Relaxed structures from a DFT study of Mo on Zr's site at the coherent twin boundary through the cations on (111) in ZrN (Fm-3m)

They can include metastable forms and reference structures, such as a clean host or a free molecule. Learned potentials proposed many of the starting structures, and made any amorphous part.

A guest at one site (MoN126Zr125), relaxed in r2SCAN:
252
Lattice="9.7285 0 0 -4.8643 8.4252 0 0 0 37.2119" pbc="T T T"
Zr 1.616 0.933 1.284
Zr 4.87 0.933 1.284
Zr 8.107 0.923 1.281
Zr -0.011 3.751 1.274
Zr 3.243 3.751 1.284
Zr 6.497 3.751 1.274
Zr -1.621 6.54 1.274
Zr 1.632 6.559 1.281
Zr 4.853 6.559 1.281
N 0.019 1.887 2.605
N 3.243 1.872 2.595
N 6.467 1.887 2.605
N -1.621 4.681 2.613
N 1.618 4.657 2.605
N 4.867 4.657 2.605
N -3.221 7.498 2.605
N -0.022 7.498 2.605
N 3.243 7.489 2.605
Zr 8.107 2.794 3.908
Zr 0.012 5.624 3.908
Zr 3.243 5.632 3.892
Zr 6.474 5.624 3.908
Zr 1.635 8.417 3.892
Zr 4.851 8.417 3.892
Zr 3.243 0.039 3.972
Zr 1.655 2.789 3.972
Zr 4.83 2.789 3.972
N 1.548 0.894 5.232
N 4.938 0.894 5.232
N 3.243 3.829 5.232
N 8.107 0.947 5.269
N 0.005 3.741 5.264
N 6.48 3.741 5.264
N 1.612 6.547 5.269
N 4.874 6.547 5.269
N -1.621 6.559 5.264
Mo 3.243 1.872 6.329
Zr 0.04 1.874 6.587
Zr 6.446 1.874 6.587
Zr 1.639 4.645 6.587
Zr 4.846 4.645 6.587
Zr -1.621 4.681 6.575
Zr -3.221 7.522 6.587
Zr -0.022 7.522 6.587
Zr 3.243 7.489 6.552
N 0.005 0.003 7.843
N 3.243 0.044 7.825
N 6.481 0.003 7.843
N 1.66 2.786 7.825
N 4.826 2.786 7.825
N 8.107 2.795 7.832
N 0.012 5.624 7.832
N 3.243 5.611 7.843
N 6.474 5.624 7.832
Zr 1.636 0.945 9.231
Zr 4.849 0.945 9.231
Zr 8.107 0.933 9.237
Zr 3.243 3.727 9.231
Zr -0.011 3.751 9.249
Zr 6.497 3.751 9.249
Zr -1.621 6.54 9.249
Zr 1.624 6.555 9.237
Zr 4.861 6.555 9.237
N 0.001 0.001 10.646
N 6.484 0.001 10.646
N -1.621 2.813 10.642
N 1.614 2.813 10.634
N 4.872 2.813 10.634
N -3.239 5.615 10.642
N -0.004 5.615 10.642
N 3.243 5.615 10.646
N -1.621 8.416 10.634
Zr 0.002 1.871 11.91
Zr 3.243 1.872 11.913
Zr 6.484 1.871 11.91
Zr -1.621 4.681 11.941
Zr 1.624 4.68 11.91
Zr 4.862 4.68 11.91
Zr -3.243 7.491 11.91
Zr 0 7.491 11.91
Zr 3.243 7.489 11.927
N 1.622 0.936 13.228
N 4.864 0.936 13.228
N 8.107 0.938 13.226
N 0.004 3.742 13.227
N 3.243 3.744 13.228
N 6.482 3.742 13.227
N -1.621 6.557 13.227
N 1.62 6.552 13.226
N 4.866 6.552 13.226
Zr 0.001 0.001 14.581
Zr 6.484 0.001 14.581
Zr 1.618 2.811 14.581
Zr 4.868 2.811 14.581
Zr 8.107 2.804 14.583
Zr 0.004 5.619 14.583
Zr 3.243 5.615 14.581
Zr 6.482 5.619 14.583
Zr -1.621 8.421 14.581
N 0.001 1.872 15.904
N 3.243 1.872 15.897
N 6.485 1.872 15.904
N -1.621 4.681 15.901
N 1.622 4.68 15.904
N 4.863 4.68 15.904
N -3.243 7.49 15.904
N 0 7.49 15.904
N 3.243 7.489 15.901
Zr 1.622 0.937 17.214
Zr 4.863 0.937 17.214
Zr 8.107 0.938 17.214
Zr 0.001 3.744 17.217
Zr 3.243 3.743 17.214
Zr 6.485 3.744 17.217
Zr -1.621 6.554 17.217
Zr 1.62 6.552 17.214
Zr 4.866 6.552 17.214
N 3.243 0.001 18.545
N 6.487 -0.001 18.544
N 9.728 -0.001 18.544
N -1.621 2.809 18.545
N 1.622 2.808 18.545
N 4.864 2.808 18.545
N -3.242 5.617 18.545
N 0 5.617 18.545
N 3.243 5.618 18.544
Zr 0 1.871 19.876
Zr 3.243 1.872 19.873
Zr 6.486 1.871 19.876
Zr -1.621 4.681 19.874
Zr 1.622 4.681 19.876
Zr 4.864 4.681 19.876
Zr -3.244 7.489 19.876
Zr 0.001 7.489 19.876
Zr 3.243 7.489 19.877
N 1.622 0.937 21.188
N 4.863 0.937 21.188
N 8.107 0.937 21.189
N 0 3.745 21.188
N 3.243 3.744 21.188
N 6.486 3.745 21.188
N -1.621 6.552 21.188
N 1.621 6.553 21.189
N 4.865 6.553 21.189
Zr -0.001 0 22.509
Zr 3.243 0.001 22.51
Zr 6.486 0 22.509
Zr -1.621 2.809 22.511
Zr 1.622 2.808 22.51
Zr 4.864 2.808 22.51
Zr -3.242 5.616 22.511
Zr -0.001 5.616 22.511
Zr 3.243 5.618 22.509
N 0.001 1.871 23.863
N 3.243 1.872 23.863
N 6.485 1.871 23.863
N -1.621 4.681 23.863
N 1.623 4.681 23.863
N 4.863 4.681 23.863
N -3.243 7.49 23.863
N 0.001 7.49 23.863
N 3.243 7.489 23.863
Zr 1.622 0.936 25.173
Zr 4.864 0.936 25.173
Zr 8.107 0.936 25.171
Zr -0.001 3.745 25.17
Zr 3.243 3.744 25.173
Zr 6.487 3.745 25.17
Zr -1.621 6.552 25.17
Zr 1.621 6.553 25.171
Zr 4.864 6.553 25.171
N 3.243 -0.001 26.453
N 6.487 -0.001 26.452
N 9.728 -0.001 26.452
N -1.621 2.808 26.454
N 1.621 2.809 26.453
N 4.865 2.809 26.453
N -3.243 5.617 26.454
N 0 5.617 26.454
N 3.243 5.618 26.452
Zr 0.001 1.872 27.856
Zr 3.243 1.872 27.856
Zr 6.485 1.872 27.856
Zr -1.621 4.681 27.857
Zr 1.622 4.68 27.856
Zr 4.864 4.68 27.856
Zr -3.242 7.49 27.856
Zr -0.001 7.49 27.856
Zr 3.243 7.489 27.857
N 0.001 0 29.258
N 3.243 0.002 29.259
N 6.485 0 29.258
N -1.621 2.808 29.262
N 1.623 2.807 29.259
N 4.863 2.807 29.259
N -3.243 5.617 29.262
N 0.001 5.617 29.262
N 3.243 5.616 29.258
Zr 1.619 0.935 30.541
Zr 4.866 0.935 30.541
Zr 8.107 0.934 30.536
Zr 0.002 3.744 30.535
Zr 3.243 3.747 30.541
Zr 6.484 3.744 30.535
Zr -1.621 6.555 30.535
Zr 1.624 6.554 30.536
Zr 4.862 6.554 30.536
N 0 1.878 31.848
N 3.243 1.872 31.842
N 6.486 1.878 31.848
N 1.616 4.678 31.848
N 4.87 4.678 31.848
N -3.238 7.486 31.848
N -0.005 7.486 31.848
N 3.243 7.489 31.848
N -1.621 4.681 31.85
Zr 3.243 0.008 33.205
Zr 6.487 -0.001 33.199
Zr 9.728 -0.001 33.199
Zr 1.628 2.805 33.205
Zr 4.858 2.805 33.205
Zr 8.107 2.801 33.203
Zr 0.006 5.62 33.203
Zr 3.243 5.618 33.199
Zr 6.479 5.62 33.203
N 1.615 0.933 34.524
N 4.87 0.933 34.524
N 8.107 0.935 34.528
N -0.005 3.747 34.515
N 6.49 3.747 34.515
N 3.243 3.752 34.524
N -1.621 6.548 34.515
N 1.622 6.553 34.528
N 4.863 6.553 34.528
Zr 0.003 1.879 35.838
Zr 3.243 1.872 35.832
Zr 6.483 1.879 35.838
Zr -1.621 4.681 35.843
Zr 1.617 4.675 35.838
Zr 4.869 4.675 35.838
Zr -3.235 7.488 35.838
Zr -0.007 7.488 35.838
Zr 3.243 7.489 35.828
N 0 0 37.151
N 3.243 0.003 37.176
N 6.486 0 37.151
N 1.624 2.807 37.176
N 4.861 2.807 37.176
N 8.107 2.797 37.166
N 0.01 5.622 37.166
N 3.243 5.617 37.151
N 6.476 5.622 37.166

A guest at one site (MoN126Zr125), relaxed in r2SCAN:
252
Lattice="9.7285 0 0 -4.8643 8.4252 0 0 0 37.2119" pbc="T T T"
Zr 1.61 0.93 1.298
Zr 4.864 0.936 1.286
Zr 8.118 0.93 1.298
Zr 3.243 3.744 1.286
Zr 6.485 3.744 1.286
Zr 0 3.78 1.262
Zr -1.591 6.535 1.262
Zr 1.591 6.535 1.262
Zr 4.864 6.566 1.298
N 0 1.865 2.586
N 3.238 1.87 2.597
N 6.49 1.87 2.597
N -1.636 4.672 2.608
N 1.636 4.672 2.608
N 4.864 4.686 2.597
N -3.249 7.493 2.586
N 0 7.506 2.608
N 3.249 7.493 2.586
Zr -1.599 2.775 3.897
Zr 1.599 2.775 3.897
Zr 4.864 2.808 3.913
Zr 0 5.617 3.899
Zr -3.261 5.653 3.897
Zr 3.261 5.653 3.897
Zr -1.662 8.422 3.897
Zr 1.662 8.422 3.897
Mo 0 0 4.012
N 4.864 0.93 5.246
N 0 3.741 5.248
N 3.237 3.748 5.246
N 6.491 3.748 5.246
N -1.624 6.555 5.248
N 1.624 6.555 5.248
N 1.667 0.963 5.264
N 8.061 0.963 5.264
N 4.864 6.5 5.264
Zr 0 1.846 6.515
Zr -3.266 7.502 6.515
Zr 3.266 7.502 6.515
Zr 3.244 1.873 6.59
Zr 6.485 1.873 6.59
Zr -1.624 4.679 6.561
Zr 1.624 4.679 6.561
Zr 4.864 4.679 6.59
Zr 0 7.492 6.561
N 0 0 7.829
N -1.61 2.8 7.829
N 1.61 2.8 7.829
N 4.864 2.808 7.826
N -3.245 5.631 7.829
N 0 5.617 7.831
N 3.245 5.631 7.829
N -1.634 8.42 7.829
N 1.634 8.42 7.829
Zr 1.62 0.935 9.233
Zr 4.864 0.93 9.238
Zr 8.109 0.935 9.233
Zr 0 3.745 9.235
Zr 3.237 3.748 9.238
Zr 6.491 3.748 9.238
Zr -1.621 6.552 9.235
Zr 1.621 6.552 9.235
Zr 4.864 6.555 9.233
N 0 0 10.64
N 3.243 0.003 10.639
N 6.486 0.003 10.639
N 1.624 2.807 10.639
N 4.864 2.808 10.636
N 8.105 2.807 10.639
N 0 5.617 10.638
N 3.246 5.615 10.639
N 6.483 5.615 10.639
Zr 0 1.873 11.918
Zr 3.243 1.872 11.924
Zr 6.486 1.872 11.924
Zr -1.62 4.681 11.922
Zr 1.62 4.681 11.922
Zr 4.864 4.681 11.924
Zr -3.242 7.489 11.918
Zr 0 7.487 11.922
Zr 3.242 7.489 11.918
N 1.62 0.935 13.228
N 4.864 0.935 13.228
N 8.108 0.935 13.228
N 0 3.743 13.229
N 3.242 3.745 13.228
N 6.487 3.745 13.228
N -1.623 6.554 13.229
N 1.623 6.554 13.229
N 4.864 6.554 13.228
Zr 0 0 14.582
Zr 3.243 0 14.581
Zr 6.485 0 14.581
Zr -1.622 2.809 14.581
Zr 1.622 2.809 14.581
Zr 4.864 2.808 14.581
Zr -3.243 5.616 14.581
Zr 0 5.617 14.58
Zr 3.243 5.616 14.581
N 0 1.873 15.903
N 3.243 1.872 15.904
N 6.486 1.872 15.904
N -1.621 4.681 15.904
N 1.621 4.681 15.904
N 4.864 4.681 15.904
N -3.242 7.489 15.903
N 0 7.489 15.904
N 3.242 7.489 15.903
Zr 1.621 0.936 17.217
Zr 4.864 0.937 17.218
Zr 8.108 0.936 17.217
Zr 0 3.744 17.217
Zr 3.243 3.744 17.218
Zr 6.485 3.744 17.218
Zr -1.622 6.553 17.217
Zr 1.622 6.553 17.217
Zr 4.864 6.554 17.217
N 0 0 18.547
N 3.242 0.001 18.547
N 6.486 0.001 18.547
N -1.622 2.808 18.547
N 1.622 2.808 18.547
N 4.864 2.808 18.548
N -3.244 5.617 18.547
N 0 5.617 18.544
N 3.244 5.617 18.547
Zr 0 1.873 19.876
Zr 3.243 1.872 19.876
Zr 6.486 1.872 19.876
Zr -1.62 4.682 19.876
Zr 1.62 4.682 19.876
Zr 4.864 4.681 19.876
Zr -3.242 7.489 19.876
Zr 0 7.487 19.876
Zr 3.242 7.489 19.876
N 1.621 0.936 21.189
N 4.864 0.936 21.188
N 8.108 0.936 21.189
N 0 3.743 21.191
N 3.243 3.744 21.188
N 6.485 3.744 21.188
N -1.622 6.553 21.191
N 1.622 6.553 21.191
N 4.864 6.554 21.189
Zr 0 0 22.513
Zr 3.243 0.001 22.512
Zr 6.485 0.001 22.512
Zr 1.622 2.808 22.512
Zr 4.864 2.808 22.514
Zr 8.106 2.808 22.512
Zr 0 5.617 22.51
Zr 3.243 5.616 22.512
Zr 6.485 5.616 22.512
N 0 1.873 23.864
N 3.242 1.872 23.865
N 6.487 1.872 23.865
N -1.621 4.681 23.864
N 1.621 4.681 23.864
N 4.864 4.682 23.865
N -3.243 7.489 23.864
N 0 7.488 23.864
N 3.243 7.489 23.864
Zr 1.621 0.936 25.174
Zr 4.864 0.936 25.172
Zr 8.107 0.936 25.174
Zr 0 3.745 25.173
Zr 3.243 3.744 25.172
Zr 6.486 3.744 25.172
Zr -1.621 6.553 25.173
Zr 1.621 6.553 25.173
Zr 4.864 6.553 25.174
N 0 0 26.452
N 3.243 0 26.454
N 6.485 0 26.454
N -1.622 2.809 26.454
N 1.622 2.809 26.454
N 4.864 2.808 26.456
N -3.243 5.616 26.454
N 0 5.617 26.455
N 3.243 5.616 26.454
Zr 0 1.872 27.856
Zr 3.243 1.872 27.857
Zr 6.486 1.872 27.857
Zr -1.622 4.68 27.857
Zr 1.622 4.68 27.857
Zr 4.864 4.681 27.857
Zr -3.243 7.489 27.856
Zr 0 7.489 27.857
Zr 3.243 7.489 27.856
N 0 0 29.257
N 3.241 0.001 29.26
N 6.487 0.001 29.26
N 1.621 2.807 29.26
N 4.864 2.808 29.264
N 8.107 2.807 29.26
N 0 5.617 29.262
N 3.244 5.618 29.26
N 6.484 5.618 29.26
Zr 1.62 0.936 30.541
Zr 4.864 0.932 30.539
Zr 8.108 0.936 30.541
Zr 0 3.747 30.54
Zr 3.24 3.746 30.539
Zr 6.489 3.746 30.539
Zr -1.62 6.552 30.54
Zr 1.62 6.552 30.54
Zr 4.864 6.554 30.541
N 0 1.874 31.847
N 3.247 1.874 31.849
N 6.482 1.874 31.849
N -1.627 4.677 31.85
N 1.627 4.677 31.85
N 4.864 4.676 31.849
N -3.242 7.488 31.847
N 0 7.496 31.85
N 3.242 7.488 31.847
Zr 0 0 33.208
Zr -1.619 2.807 33.204
Zr 1.619 2.807 33.204
Zr 4.864 2.808 33.206
Zr -3.243 5.62 33.204
Zr 0 5.617 33.186
Zr 3.243 5.62 33.204
Zr -1.624 8.424 33.204
Zr 1.624 8.424 33.204
N 1.625 0.938 34.525
N 4.864 0.932 34.519
N 8.103 0.938 34.525
N 0 3.746 34.527
N 3.24 3.746 34.519
N 6.489 3.746 34.519
N 4.864 6.549 34.525
N -1.62 6.552 34.527
N 1.62 6.552 34.527
Zr 0 1.864 35.837
Zr 3.245 1.874 35.835
Zr 6.483 1.874 35.835
Zr -1.624 4.679 35.842
Zr 1.624 4.679 35.842
Zr 4.864 4.678 35.835
Zr -3.25 7.493 35.837
Zr 0 7.491 35.842
Zr 3.25 7.493 35.837
N 0 5.617 37.139
N 0 0 37.172
N 3.233 -0.001 37.171
N 6.496 -0.001 37.171
N -1.616 2.8 37.171
N 1.616 2.8 37.171
N 4.864 2.808 37.166
N -3.247 5.626 37.171
N 3.247 5.626 37.171

A guest at one site (MoN126Zr125), relaxed in r2SCAN:
252
Lattice="9.7285 0 0 -4.8643 8.4252 0 0 0 37.2119" pbc="T T T"
Mo 1.621 0.936 1.246
Zr 4.822 0.936 1.277
Zr 8.15 0.936 1.277
Zr 0.021 3.708 1.277
Zr 3.222 3.708 1.277
Zr 6.486 3.745 1.281
Zr -1.643 6.59 1.277
Zr 1.621 6.553 1.265
Zr 4.885 6.59 1.277
N -0.013 1.88 2.603
N 3.256 1.88 2.603
N 6.486 1.856 2.562
N -1.607 4.689 2.562
N 1.621 4.678 2.581
N 4.85 4.689 2.562
N -3.243 7.474 2.603
N -0.003 7.491 2.581
N 3.246 7.491 2.581
Zr 0.019 0.011 3.869
Zr 3.224 0.011 3.869
Zr 6.486 0.003 3.897
Zr 1.621 2.787 3.869
Zr 4.902 2.83 3.921
Zr 8.069 2.83 3.921
Zr -0.003 5.615 3.897
Zr 3.246 5.615 3.897
Zr 6.486 5.573 3.921
N 1.621 0.936 5.245
N 4.846 0.927 5.243
N 8.126 0.927 5.243
N 0.017 3.733 5.243
N 3.226 3.733 5.243
N -1.623 6.573 5.243
N 1.621 6.553 5.25
N 4.866 6.573 5.243
N 6.486 3.745 5.269
Zr 6.486 1.884 6.547
Zr -1.631 4.675 6.547
Zr 4.874 4.675 6.547
Zr 0.001 1.871 6.559
Zr 3.241 1.871 6.559
Zr 1.621 4.688 6.567
Zr -3.243 7.491 6.559
Zr 0.007 7.485 6.567
Zr 3.236 7.485 6.567
N -0.001 0 7.834
N 3.243 0 7.834
N 6.486 0.004 7.837
N -1.621 2.808 7.842
N 1.621 2.809 7.834
N 4.864 2.808 7.842
N -3.243 5.617 7.842
N -0.004 5.615 7.837
N 3.246 5.615 7.837
Zr 1.621 0.936 9.242
Zr 4.864 0.937 9.24
Zr 8.107 0.937 9.24
Zr -0.001 3.744 9.24
Zr 3.243 3.744 9.24
Zr 6.486 3.745 9.248
Zr -1.622 6.553 9.24
Zr 1.621 6.553 9.244
Zr 4.865 6.553 9.24
N -1.62 2.808 10.644
N 1.621 2.811 10.643
N 4.863 2.808 10.644
N -3.243 5.618 10.644
N 0.002 5.618 10.645
N 3.241 5.618 10.645
N -1.619 8.424 10.643
N 1.621 8.423 10.645
N 4.862 8.424 10.643
Zr 0 1.872 11.923
Zr 3.243 1.872 11.923
Zr 6.486 1.872 11.922
Zr -1.622 4.681 11.922
Zr 1.621 4.68 11.927
Zr 4.864 4.681 11.922
Zr -3.243 7.489 11.923
Zr 0 7.489 11.927
Zr 3.243 7.489 11.927
N 1.621 0.936 13.232
N 4.865 0.937 13.233
N 8.107 0.937 13.233
N -0.001 3.744 13.233
N 3.244 3.744 13.233
N 6.486 3.745 13.233
N -1.622 6.552 13.233
N 1.621 6.553 13.233
N 4.865 6.552 13.233
Zr 0 0 14.586
Zr 3.243 0 14.586
Zr 6.486 -0.001 14.587
Zr -1.621 2.808 14.586
Zr 1.621 2.808 14.586
Zr 4.864 2.808 14.586
Zr -3.243 5.617 14.586
Zr 0 5.617 14.587
Zr 3.242 5.617 14.587
N 0.001 1.872 15.908
N 3.242 1.872 15.908
N 6.486 1.872 15.908
N -1.622 4.681 15.908
N 1.621 4.68 15.909
N 4.864 4.681 15.908
N -3.243 7.49 15.908
N -0.001 7.489 15.909
N 3.244 7.489 15.909
Zr 1.621 0.936 17.221
Zr 4.865 0.936 17.221
Zr 8.106 0.936 17.221
Zr -0.001 3.745 17.221
Zr 3.243 3.745 17.221
Zr 6.486 3.745 17.219
Zr -1.621 6.552 17.221
Zr 1.621 6.553 17.22
Zr 4.864 6.552 17.221
N 0 0 18.55
N 3.243 0 18.55
N 1.621 2.808 18.55
N 6.486 0 18.551
N -1.622 2.809 18.551
N 4.864 2.809 18.551
N -3.243 5.617 18.551
N 0 5.617 18.551
N 3.243 5.617 18.551
Zr 0.001 1.872 19.88
Zr 3.242 1.872 19.88
Zr 6.486 1.873 19.88
Zr -1.622 4.68 19.88
Zr 1.621 4.68 19.88
Zr 4.865 4.68 19.88
Zr -3.243 7.49 19.88
Zr -0.001 7.489 19.88
Zr 3.244 7.489 19.88
N 1.621 0.936 21.194
N 4.865 0.936 21.193
N 8.107 0.936 21.193
N 0 3.745 21.193
N 3.243 3.745 21.193
N 6.486 3.745 21.194
N -1.621 6.552 21.193
N 1.621 6.553 21.193
N 4.864 6.552 21.193
Zr 0 0 22.515
Zr 3.243 0 22.515
Zr 6.486 0 22.516
Zr -1.621 2.808 22.515
Zr 1.621 2.809 22.515
Zr 4.864 2.808 22.515
Zr -3.243 5.617 22.515
Zr 0 5.617 22.516
Zr 3.243 5.617 22.516
N 0 1.872 23.867
N 3.243 1.872 23.867
N 6.486 1.873 23.867
N -1.622 4.68 23.867
N 1.621 4.681 23.868
N 4.865 4.68 23.867
N -3.243 7.489 23.867
N 0 7.489 23.868
N 3.243 7.489 23.868
Zr 1.621 0.936 25.176
Zr 4.864 0.937 25.176
Zr 8.107 0.937 25.176
Zr 0 3.744 25.176
Zr 3.243 3.744 25.176
Zr 6.486 3.745 25.178
Zr -1.622 6.553 25.176
Zr 1.621 6.553 25.176
Zr 4.865 6.553 25.176
N 0 0 26.458
N 3.243 0 26.458
N -1.621 2.808 26.457
N 1.621 2.808 26.458
N 4.864 2.808 26.457
N -3.243 5.617 26.457
N 0.001 5.618 26.458
N 3.241 5.618 26.458
N 1.621 8.423 26.458
Zr 0 1.872 27.861
Zr 3.243 1.872 27.861
Zr 6.486 1.872 27.861
Zr -1.621 4.681 27.861
Zr 1.621 4.679 27.861
Zr 4.864 4.681 27.861
Zr -3.243 7.489 27.861
Zr -0.001 7.49 27.861
Zr 3.244 7.49 27.861
N 3.244 -0.001 29.264
N 6.486 0.001 29.266
N 9.727 -0.001 29.264
N 1.621 2.81 29.264
N 4.866 2.809 29.261
N 8.105 2.809 29.261
N -0.001 5.616 29.266
N 3.243 5.616 29.266
N 6.486 5.615 29.261
Zr 1.621 0.936 30.54
Zr 4.863 0.941 30.543
Zr 8.108 0.941 30.543
Zr -0.004 3.741 30.543
Zr 3.247 3.741 30.543
Zr -1.627 6.552 30.543
Zr 1.621 6.553 30.528
Zr 4.869 6.552 30.543
Zr 6.486 3.745 30.551
N 6.486 1.863 31.85
N -1.614 4.685 31.85
N 1.621 4.686 31.848
N 4.857 4.685 31.85
N 0.004 7.486 31.848
N 3.238 7.486 31.848
N 0 1.873 31.855
N 3.243 1.873 31.855
N -3.243 7.489 31.855
Zr 0.007 0.004 33.207
Zr 3.236 0.004 33.207
Zr 6.486 0.002 33.209
Zr 1.621 2.801 33.207
Zr 4.872 2.813 33.202
Zr 8.099 2.813 33.202
Zr -0.002 5.616 33.209
Zr 3.245 5.616 33.209
Zr 6.486 5.608 33.202
N 1.621 0.936 34.537
N 4.849 0.941 34.531
N 8.122 0.941 34.531
N 0.003 3.729 34.531
N 3.24 3.729 34.531
N 6.486 3.745 34.531
N -1.633 6.563 34.531
N 1.621 6.553 34.517
N 4.876 6.563 34.531
Zr 6.486 1.869 35.835
Zr -1.619 4.682 35.835
Zr 1.621 4.702 35.813
Zr 4.861 4.682 35.835
Zr 0.018 7.478 35.813
Zr 3.224 7.478 35.813
Zr 0.019 1.862 35.866
Zr 3.224 1.862 35.866
Zr -3.243 7.51 35.866
N 1.621 2.835 37.142
N -1.598 8.412 37.142
N 4.841 8.412 37.142
N 6.486 0.011 37.173
N -1.618 2.807 37.165
N 4.861 2.807 37.165
N -3.243 5.62 37.165
N -0.009 5.612 37.173
N 3.252 5.612 37.173
